compound & system & method & remark & Arrhenius activation energy of the reaction from the adsorbed state (250 °C) [eV] & log10 of the prefactor of the reaction from the adsorbed state in s⁻¹ (250 °C) & log10 of the rate constant of the reaction from the adsorbed state in s⁻¹ (250 °C) & log10 of the reverse rate constant in s⁻¹ (250 °C) & log10 of the reaction probability per collision (250 °C) \\
\hline
β-Si3N4(0001) surface terminated with 6.0 OH nm⁻² and 6.0 NH nm⁻² & reaction O-H* + Ru(EtCp)(NC4H4) → O-Ru(EtCp)* + pyrrole (Ru(EtCp)(NC4H4) = (ethylcyclopentadienyl)(pyrrolyl)ruthenium), 1.50 nm² slab cell, gas phase at 10 Pa & transition-state theory on r2SCAN+rVV10 & this method missed its lab check on sticking probabilities; the slab has a lower form & 1.20 & 13.2 & 1.6 & 9.6 & -9.6 \\